With DFT (r2SCAN), we obtain for the (20-1) NdO8RbW2 surface (space group No. 15) (terminated by O (out of 3 O) over 2 O (out of 3 O), W, O, RbNd, O, W, 3 O, 3 O and W, from the bulk band edges) (remark: 4f levels left out) an electron affinity of 2.68 eV.

With hybrid DFT (HSE06), we obtain for the (100) surface of AgNiF5 (space group C2/c) (ending in F over F and AgNiF, from the bulk band edges) an electron affinity of 7.53 eV.

Calculations on O replacing P in CaIr2P2 (space group No. 154) (in the growth environment that most promotes this defect) with r2SCAN with HSE06 band edges yield a formation energy with Fermi level at valence band top (charge 0) of 3.42 eV and a formation energy with Fermi level at valence band top (charge -1) of 3.42 eV.

With hybrid DFT (HSE06), we obtain for Sn on Bi's site in LuBi3O6 (space group R-3) a transition level above valence band (+1/-1) of 2.44 eV and a transition level below conduction band (+1/-1) of 1.02 eV.